According to r²SCAN, TiP (titanium(III) phosphide) (P6_3/mmc, no. 194) has an epitaxial strain on 4H-SiC(0001) at the optimal symmetry-conserving lattice match of 1.6 %, an area of the smallest cell lattice-matched to 4H-SiC(0001) to within 2% of 33 Å², a strain ε of the best simple, symmetry-retaining epitaxial fit to 4H-SiC(0001) of 12.0 % and an epitaxial strain on 4H-SiC(0001) at the optimal simple lattice match of 12.0 %. At the r²SCAN level, Ga2(HPO3)3 (P63/m) shows an epitaxial strain on 4H-SiC(0001) at the optimal symmetry-conserving lattice match of 22.5 %, an area of the smallest cell lattice-matched to 4H-SiC(0001) to within 2% of 221 Å², a strain ε of the best simple, symmetry-retaining epitaxial fit to 4H-SiC(0001) of 22.5 % and an epitaxial strain on 4H-SiC(0001) at the optimal simple lattice match of 22.5 %.